First-principles data

Q: What does rev-vdW-DF2 give for HI adsorbed on Mo(321) precovered with 5.4 I per nm² (1.11 nm² cell) (remark: this method missed its lab check on clean surfaces; it binds differently on the clean surface)?
A: The ΔΔE_ads vs. clean surface (positive = weaker binding) is 0.71 eV.

Q: What does B3LYP-D4/C-PCM with no outer waters give for aqueous [Ti(NH3)(OH)4(H2O)] (distorted octahedral, singlet)?
A: The maximum harmonic vibrational wavenumber is 3844 cm-1.

Task: estimate the rev-vdW-DF2//r²SCAN+rVV10 result for the reaction Si3H8(g) → SiH(SiH3)2* + H* (dissociative adsorption; SiH(SiH3)2 goes to the Ge atom and H to the Sn atom) at the two atoms of one dimer (bare Ge and bare Sn) on otherwise H-terminated Ge(001)-(2×1) (surface supercell of 2.56 nm²) (remark: r2SCAN+rVV10 missed its lab check on barriers; a lower path may exist).
Answer: forward reaction barrier from the adsorbed state 0.81 eV, transition-state energy relative to the separated reactants 0.25 eV, backward reaction barrier 1.51 eV and overall energy barrier (largest rise from any state to a later one) 0.81 eV

Q: What does transition-state theory on r²SCAN+rVV10 give for the reaction Si-O + HCl → Si-Cl + H-O of one molecule with one Si-O bond in amorphous SiOCN with 11% H (modelled as Si40O40N18C10H14) (at one 1.62 Å bond picked for a low transition state, with the attacked Si bonded to 3 O and 1 N, and the leaving O to 2 Si at an angle of 111° to the bond) (remark: not checked against measurements; the glass is a bond-switching model; rough, as the saddle's unstable mode wasn't resolved; the attacked bond doesn't fully break; no tunnelling or back reaction)?
A: The log10(A/s⁻¹) at 900 °C (ZPE term included in A) is 12.0.